Q: What does ωB97M-V//ωB97X-D3(BJ) give for gaseous IF4 (name: iodine tetrafluoride) (remark: not checked against measurements)?
A: The vertical ionization energy is 11.50 eV, the adiabatic ionization energy is 9.68 eV, the vertical electron affinity is 3.45 eV, the adiabatic electron affinity is 4.77 eV and the anion vertical detachment energy is 5.35 eV.

Q: What does PBE0-D3(BJ)//ωB97X-D3(BJ) give for the gas-phase reaction e + MoH → Mo⁺ + H + 2e (remark: not checked against measurements)?
A: The thermochemical threshold energy at 0 K is 9.45 eV.

Task: estimate the HSE06-D3(BJ)//r2SCAN+rVV10 result for the reaction O-H* + HfCp(OMe)3 → O-Hf(C5H5)(OMe)2* + MeOH (HfCp(OMe)3 = (cyclopentadienyl)trimethoxohafnium) on amorphous Al₂O₃ with 7.2×10¹⁴ OH/cm² (1.11 nm² surface unit cell) (remark: not checked against measurements; one patch of a glass that a learned potential made; the slab has a lower form).
Answer: reaction energy (from the separated reactants to the adsorbed products) -1.95 eV, reaction energy (from the separated reactants to the separated products) -1.64 eV and desorption energy of the gaseous product 0.30 eV

Task: estimate the transition-state theory on ωB97M-V//r2SCAN+rVV10 result for the reaction O-H* + SiMe3Cl → O-SiMe3* + HCl (SiMe3Cl = chlorotrimethylsilane) on amorphous HfO₂ with 6.7×10¹⁴ OH/cm² (at a gas pressure of 10 Pa, in a 1.19 nm² simulation cell) (remark: r2SCAN+rVV10 missed its lab check on sticking probabilities; a lower path may exist; one patch of a glass that a learned potential made).
Answer: Arrhenius activation energy of the reaction from the adsorbed state (250 °C) 0.97 eV, log10 of the rate constant of the reaction from the adsorbed state in s⁻¹ (250 °C) 2.7 and log10 of the reaction probability per collision (250 °C) -5.6

Q: What does HSE06 on r2SCAN geometries give for an In atom (neighbours O at 2.03, 2.10, 2.13, 2.24 and 2.25 Å; nearest metal Ga at 3.04 Å; 2.37 Å from the defect) at an O vacancy (charge +1; the missing O was bonded to 3 In and 1 Zn; nearest metals Zn at 1.8 Å, In at 2.2 Å, In at 2.4 Å, In at 2.5 Å and Zn at 3.0 Å) in amorphous InGaZnO4 (remark: not checked against measurements; a learned potential made the glass; this method's Ga and In couplings were 30 to 70% too small in two measured radicals; the isotropic part lacks core polarization; this form is never the stable one in HSE06)?
A: The isotropic ¹¹⁵In hyperfine coupling is 119 MHz, the principal ¹¹⁵In hyperfine value (smallest in size) is 111 MHz, the principal ¹¹⁵In hyperfine value (middle in size) is 113 MHz and the principal ¹¹⁵In hyperfine value (largest in size) is 132 MHz.

Q: What does RPBE//r2SCAN+rVV10 give for the reaction NH2(surface) + 1/2 Cl2(g) → Cl(surface) + 1/2 N2(g) + H2(g) on AlN(10-10), with one NH2 on each top Al and one H on each top N, after replacing 2.2 NH2 per nm² by Cl (surface unit cell of 0.93 nm²) (remark: not checked against measurements)?
A: The mean reaction energy (from zero up to this coverage) is -1.08 eV.

Q: What does HISS + one-dimensional multiphonon theory with HSE06 coupling give for the Ge self-interstitial (Geᵢ) in zinc-blende SiGe in F4̄3m (ordered-alloy cell, spin magnetization 1 μB with defect charge +1 and 0 μB with defect charge 0, defect charge +1 taken in a metastable atomic arrangement) (remark: one charge is never the lowest (negative U); the same atoms are lower as another defect; one vibration describes it poorly; such values missed their lab check badly, and real capture can be far faster)?
A: The direct multiphonon capture cross-section at 300 K (hole capture at charge 0) is 3.2e-14 cm².

Task: estimate the RPBE//rev-vdW-DF2 result for the elementary step Ti(NH₂)F₄* → Ti(NH)F₄* + H* at the N/Ti-terminated (100) surface of TiN.
Answer: activation barrier from the adsorbed reactant 1.38 eV